{"formula": "non-crystalline Al2O3 carrying 7.2 fluorine atoms per nm² of surface", "case": "C atom (bonded to 3 H and Si; C-Si 1.85 Å) of intact adsorbed SiMe2(NMe2)2, surface coverage 0.90 nm⁻²", "xc": "r2SCAN ΔSCF on r2SCAN+rVV10 geometries", "remark": "its lab check passed, but had no case like this; one small patch, and a learned potential made the glass; the surface is metastable, as it has a lower form", "C 1s BE (vs. E_vac of the adsorbate-free surface, one-point calibration to experiment) [eV]": 291.20}
{"formula": "wurtzite Zn0.67Mg0.33O with Si on 4.17% of the cation sites and compensating vacancies on 4.17% of the cation sites", "case": "stress-free, one quasi-random Zn28Mg16Si2O48 cell, single domain", "xc": "HSE", "remark": "not checked against measurements", "second-order elastic constant C11 [GPa]": 187, "second-order elastic constant C12 [GPa]": 100, "second-order elastic constant C13 [GPa]": 83, "second-order elastic constant C33 [GPa]": 166, "second-order elastic constant C44 [GPa]": 45}
{"formula": "gaseous Cu(acac)(PMe3)", "case": "name: (acetylacetonato)(trimethylphosphine)copper", "xc": "binary-encounter-Bethe (BEB) theory on Hartree-Fock orbitals with an ωB97M-V threshold", "remark": "not checked against measurements; its ionization threshold is unsure", "total electron-impact ionization cross section at the peak [Å²]": 28.2, "electron kinetic energy at the ionisation cross-section peak (E_peak) [eV]": 86}
{"formula": "CH3CH2C* on Ir(100)", "xc": "r2SCAN+rVV10//rev-vdW-DF2", "remark": "the same calculation in rev-vdW-DF2 missed its lab check", "ΔE_f [CH4(g)/H2(g) reference] [eV]": 1.21}
{"formula": "β-Si3N4(0001) with 6.0 NH2 and 6.0 NH per nm²", "case": "Si atom (in H8NSi3; bonded to 3 H and N; one of 2 alike) of the adsorbed product of the step N-H* + SiH3(NSi2H6) → N-SiH2(NSi2H6)* + H2, coverage 0.67 per nm²", "xc": "r2SCAN on r2SCAN+rVV10 geometries", "remark": "the product may have lower forms", "Si Bader charge (ground state) [e]": 2.74, "q_Bader(Si) with the core hole (hole charge included) [e]": 2.06, "number of electrons gained by the adsorbate on core-hole formation from Bader analysis, which overestimates the charge transfer": 0.10, "range of initial-state Si 2p3/2 core-level shifts among like atoms (max − min) [eV]": 0.10}
{"formula": "anatase TiO2:Hf (I41/amd) with Hf_Ti on 6.25% of Ti sites, 1.8×10²¹ cm⁻³", "case": "neutral dopants in a periodic supercell, undoped r2SCAN lattice parameters, without SOC", "xc": "HSE06 on r2SCAN geometries", "remark": "this method missed its lab check", "computed shift in bandgap energy from the undoped to the doped crystal (host-like band edges) [eV]": 0.060}
{"formula": "6-cation-layer rutile (P42/mnm) SnO2(110) slab in vacuum", "case": "2×1, bare, 1 Ti for Sn per cell (43 Å²), dopants in the topmost cation layer", "xc": "PBEsol on r2SCAN+rVV10 geometries", "remark": "the same calculation in r2SCAN+rVV10 missed its lab check", "segregation energy relative to the slab center (negative = favorable) [eV per Ti]": -0.521}
{"formula": "GaN (gallium nitride)", "case": "B(Ga)-N(i) pair, charge +1, Cs symmetry, atom: the defect's B, with 4 N as neighbours", "xc": "r²SCAN", "highest single-atom vibrational wavenumber with all other atoms frozen [cm-1]": 704, "Einstein wavenumber along the intermediate principal axis (all other atoms fixed) [cm-1]": 678, "lowest principal Einstein frequency of the atom with the rest of the lattice held fixed [cm-1]": 634}